Computed values

Within HSE06, interstitial H next to interstitial O in zinc-blende SiGe [F-43m] (an ordered alloy, net spin 1 μB at charge 0 and 0 μB at charge -1) (remark: one charge is never the lowest (negative U); such values missed their lab check) is found to have a lattice relaxation energy in charge state 0, starting from the relaxed structure of charge state -1 of 0.35 eV, a mean number of phonons emitted (Huang–Rhys factor) on relaxing in charge state 0 from the charge -1 geometry of 21, an effective phonon energy ħΩ in charge state 0, along the 0/-1 configuration coordinate of 16 meV, a lattice relaxation energy in charge state -1, starting from the relaxed structure of charge state 0 of 0.48 eV, a mean number of phonons emitted (Huang–Rhys factor) on relaxing in charge state -1 from the charge 0 geometry of 20 and an effective phonon energy ħΩ in charge state -1, along the 0/-1 configuration coordinate of 24 meV.
A tantalum–barium defect pair (Ta$_{Hf}$–Ba$_{Hf}$) in m-HfO$_2$ (M$_{tot}$ = 1 μ_B at q = -2, M$_{tot}$ = 2 μ_B at q = -3) was studied in r2SCAN (remark: the spin is unsure; the pair isn't bound at some charges; one charge would lose its carrier to a band; such values missed their lab check), where its lattice relaxation energy in charge state -2, starting from the relaxed structure of charge state -3 equals 0.72 eV, its mean number of phonons emitted (Huang–Rhys factor) on relaxing in charge state -2 from the charge -3 geometry equals 16, its effective phonon energy ħΩ in charge state -2, along the -2/-3 configuration coordinate equals 35 meV and its effective phonon energy ħΩ in charge state -3, along the -2/-3 configuration coordinate equals 31 meV.
Within HISS, a vacancy–nitrogen defect pair (Va$_{Ga}$–N$_{O}$) in beta-Ga$_2$O$_3$ (with the Ga site 4-coordinated by O (⟨d⟩ = 1.84 Å) and the O site 3-coordinated by Ga (⟨d⟩ = 1.91 Å), net spin moment 1 μ_B at q = +3, 0 μ_B at q = +2, q = +2 metastable) (remark: one charge is never the lowest (negative U); the same atoms are lower as another defect; it has rearranged away from the named sites; such values missed their lab check) is found to have a lattice relaxation energy in charge state +3, starting from the relaxed structure of charge state +2 of 2.03 eV, a mean number of phonons emitted (Huang–Rhys factor) on relaxing in charge state +3 from the charge +2 geometry of 47, an effective phonon energy ħΩ in charge state +3, along the +3/+2 configuration coordinate of 40 meV, a lattice relaxation energy in charge state +2, starting from the relaxed structure of charge state +3 of 2.18 eV, a mean number of phonons emitted (Huang–Rhys factor) on relaxing in charge state +2 from the charge +3 geometry of 42 and an effective phonon energy ħΩ in charge state +2, along the +3/+2 configuration coordinate of 49 meV.
Ag on Zn's site next to a vacancy of Zn in wurtzite ZnO [P63mc] (net spin 1 μB at charge 0 and 0 μB at charge -1) was studied in HISS (remark: a lower electronic state was found; such values missed their lab check), where its lattice relaxation energy in charge state 0, starting from the relaxed structure of charge state -1 equals 0.93 eV, its mean number of phonons emitted (Huang–Rhys factor) on relaxing in charge state 0 from the charge -1 geometry equals 28, its effective phonon energy ħΩ in charge state 0, along the 0/-1 configuration coordinate equals 29 meV, its lattice relaxation energy in charge state -1, starting from the relaxed structure of charge state 0 equals 1.09 eV, its mean number of phonons emitted (Huang–Rhys factor) on relaxing in charge state -1 from the charge 0 geometry equals 28 and its effective phonon energy ħΩ in charge state -1, along the 0/-1 configuration coordinate equals 36 meV.
Within DD-r2SCAN, a hydrogen–germanium defect pair (H$_{i}$–Ge$_{Si}$) in β-Si$_3$N$_4$ (net magnetization 1 μB (q = -2), 0 μB (q = -3), metastable geometry for q = -3) (remark: it has rearranged away from the named sites; one charge is never the lowest (negative U); the pair isn't bound at some charges; such values missed their lab check) is found to have a lattice relaxation energy in charge state -2, starting from the relaxed structure of charge state -3 of 1.14 eV, a mean number of phonons emitted (Huang–Rhys factor) on relaxing in charge state -2 from the charge -3 geometry of 25, an effective phonon energy ħΩ in charge state -2, along the -2/-3 configuration coordinate of 40 meV, a lattice relaxation energy in charge state -3, starting from the relaxed structure of charge state -2 of 1.02 eV, a mean number of phonons emitted (Huang–Rhys factor) on relaxing in charge state -3 from the charge -2 geometry of 19 and an effective phonon energy ħΩ in charge state -3, along the -2/-3 configuration coordinate of 46 meV.
Within DD-r2SCAN, Re on Cd's site in zinc-blende CdTe [F-43m] (net spin 4 μB at charge +1 and 5 μB at charge 0, in a metastable form at charge +1) (remark: such values missed their lab check) is found to have a lattice relaxation energy in charge state +1, starting from the relaxed structure of charge state 0 of 0.30 eV, a mean number of phonons emitted (Huang–Rhys factor) on relaxing in charge state +1 from the charge 0 geometry of 38, an effective phonon energy ħΩ in charge state +1, along the +1/0 configuration coordinate of 7 meV, a lattice relaxation energy in charge state 0, starting from the relaxed structure of charge state +1 of 0.34 eV, a mean number of phonons emitted (Huang–Rhys factor) on relaxing in charge state 0 from the charge +1 geometry of 43 and an effective phonon energy ħΩ in charge state 0, along the +1/0 configuration coordinate of 7 meV.
Mg on Ga's site next to a vacancy of N in wurtzite GaN [P63mc] (net spin 1 μB at charge +1 and 0 μB at charge 0) was studied in HISS (remark: one charge is never the lowest (negative U); such values missed their lab check), where its lattice relaxation energy in charge state +1, starting from the relaxed structure of charge state 0 equals 0.98 eV, its mean number of phonons emitted (Huang–Rhys factor) on relaxing in charge state +1 from the charge 0 geometry equals 39, its effective phonon energy ħΩ in charge state +1, along the +1/0 configuration coordinate equals 22 meV, its lattice relaxation energy in charge state 0, starting from the relaxed structure of charge state +1 equals 1.05 eV, its mean number of phonons emitted (Huang–Rhys factor) on relaxing in charge state 0 from the charge +1 geometry equals 38 and its effective phonon energy ħΩ in charge state 0, along the +1/0 configuration coordinate equals 25 meV.
Interstitial Al in wurtzite AlN [P63mc] (net spin 0 μB at charge +1 and 1 μB at charge 0) was studied in r2SCAN (remark: from an extrapolated curve; such values missed their lab check), where its lattice relaxation energy in charge state 0, starting from the relaxed structure of charge state +1 equals 0.92 eV and its mean number of phonons emitted (Huang–Rhys factor) on relaxing in charge state 0 from the charge +1 geometry equals 21.
Boron at the beryllium position in α-BeO (net magnetization 1 μB (q = -2), 0 μB (q = -3), metastable geometry for q = -2) was studied in DD-r2SCAN (remark: one charge is never the lowest (negative U); such values missed their lab check), where its lattice relaxation energy in charge state -2, starting from the relaxed structure of charge state -3 equals 2.60 eV and its lattice relaxation energy in charge state -3, starting from the relaxed structure of charge state -2 equals 2.59 eV.
Within HISS, a vacancy–zinc defect pair (Va$_{In}$–Zn$_{In}$) in bixbyite In$_2$O$_3$ (6-fold O-coordinated In site (mean distance 2.18 Å) and 6-fold O-coordinated In site (mean distance 2.19 Å), total magnetic moment 3 μB for q = +1 and 2 μB for q = 0) (remark: the same atoms are lower as another defect; the spin is unsure; such values missed their lab check) is found to have a lattice relaxation energy in charge state +1, starting from the relaxed structure of charge state 0 of 1.18 eV, a mean number of phonons emitted (Huang–Rhys factor) on relaxing in charge state +1 from the charge 0 geometry of 37, an effective phonon energy ħΩ in charge state +1, along the +1/0 configuration coordinate of 28 meV, a lattice relaxation energy in charge state 0, starting from the relaxed structure of charge state +1 of 1.26 eV, a mean number of phonons emitted (Huang–Rhys factor) on relaxing in charge state 0 from the charge +1 geometry of 36 and an effective phonon energy ħΩ in charge state 0, along the +1/0 configuration coordinate of 31 meV.
Within HISS, a magnesium–boron defect pair (Mg$_{Si}$–B$_{Si}$) in 4H-SiC [No. 186] (on two quasi-cubic Si lattice sites, total spin moment 2 μB in the -1 charge state and 1 μB in the -2 charge state) (remark: the spin is unsure; such values missed their lab check) is found to have a lattice relaxation energy in charge state -1, starting from the relaxed structure of charge state -2 of 0.42 eV, a mean number of phonons emitted (Huang–Rhys factor) on relaxing in charge state -1 from the charge -2 geometry of 6.0, an effective phonon energy ħΩ in charge state -1, along the -1/-2 configuration coordinate of 63 meV, a lattice relaxation energy in charge state -2, starting from the relaxed structure of charge state -1 of 0.48 eV, a mean number of phonons emitted (Huang–Rhys factor) on relaxing in charge state -2 from the charge -1 geometry of 6.4 and an effective phonon energy ħΩ in charge state -2, along the -1/-2 configuration coordinate of 69 meV.
Within r2SCAN, a hydrogen–tantalum defect pair (H$_{i}$–Ta$_{Hf}$) in ordered Hf$_{0.5}$Zr$_{0.5}$O$_2$ [No. 7] (net magnetization 0 μB (q = 0), 1 μB (q = -1), metastable geometry for q = -1) (remark: such values missed their lab check) is found to have a lattice relaxation energy in charge state 0, starting from the relaxed structure of charge state -1 of 0.78 eV, a mean number of phonons emitted (Huang–Rhys factor) on relaxing in charge state 0 from the charge -1 geometry of 15, an effective phonon energy ħΩ in charge state 0, along the 0/-1 configuration coordinate of 44 meV and an effective phonon energy ħΩ in charge state -1, along the 0/-1 configuration coordinate of 42 meV.
Within r2SCAN, nickel at the gallium position in 3C-GaP (M$_{tot}$ = 3 μ_B at q = 0, M$_{tot}$ = 2 μ_B at q = -1) (remark: such values missed their lab check) is found to have a lattice relaxation energy in charge state 0, starting from the relaxed structure of charge state -1 of 0.14 eV, a mean number of phonons emitted (Huang–Rhys factor) on relaxing in charge state 0 from the charge -1 geometry of 7.2, an effective phonon energy ħΩ in charge state 0, along the 0/-1 configuration coordinate of 18 meV, a lattice relaxation energy in charge state -1, starting from the relaxed structure of charge state 0 of 0.15 eV, a mean number of phonons emitted (Huang–Rhys factor) on relaxing in charge state -1 from the charge 0 geometry of 7.4 and an effective phonon energy ħΩ in charge state -1, along the 0/-1 configuration coordinate of 19 meV.
Within DD-r2SCAN, Tc on Al's site in alpha-Al2O3 [R-3c] (net spin 2 μB at charge 0 and 1 μB at charge -1) (remark: such values missed their lab check) is found to have a lattice relaxation energy in charge state 0, starting from the relaxed structure of charge state -1 of 1.14 eV, a mean number of phonons emitted (Huang–Rhys factor) on relaxing in charge state 0 from the charge -1 geometry of 13, an effective phonon energy ħΩ in charge state 0, along the 0/-1 configuration coordinate of 78 meV, a lattice relaxation energy in charge state -1, starting from the relaxed structure of charge state 0 of 1.14 eV, a mean number of phonons emitted (Huang–Rhys factor) on relaxing in charge state -1 from the charge 0 geometry of 13 and an effective phonon energy ħΩ in charge state -1, along the 0/-1 configuration coordinate of 76 meV.
Within HSE06, nitrogen at the oxygen position in bixbyite Sc$_2$O$_3$ (M$_{tot}$ = 1 μ_B at q = +2, M$_{tot}$ = 0 μ_B at q = +1) (remark: such values missed their lab check) is found to have a lattice relaxation energy in charge state +2, starting from the relaxed structure of charge state +1 of 1.35 eV, a mean number of phonons emitted (Huang–Rhys factor) on relaxing in charge state +2 from the charge +1 geometry of 22, an effective phonon energy ħΩ in charge state +2, along the +2/+1 configuration coordinate of 58 meV, a lattice relaxation energy in charge state +1, starting from the relaxed structure of charge state +2 of 1.32 eV, a mean number of phonons emitted (Huang–Rhys factor) on relaxing in charge state +1 from the charge +2 geometry of 23 and an effective phonon energy ħΩ in charge state +1, along the +2/+1 configuration coordinate of 53 meV.
An oxygen self-interstitial in periclase (MgO) (M$_{tot}$ = 0 μ_B at q = 0, M$_{tot}$ = 1 μ_B at q = -1) was studied in HSE06 (remark: one charge is never the lowest (negative U); from an extrapolated curve; such values missed their lab check), where its lattice relaxation energy in charge state -1, starting from the relaxed structure of charge state 0 equals 3.54 eV and its mean number of phonons emitted (Huang–Rhys factor) on relaxing in charge state -1 from the charge 0 geometry equals 47.